First-principles data

At the HISS level, C2Co4Ru2ScZr (I4/mmm, No. 139) (remark: doubtful) shows a formation energy referenced to the P4/mmm phases of ScRuCo2C and ZrRuCo2C of -94.21 meV atom⁻¹.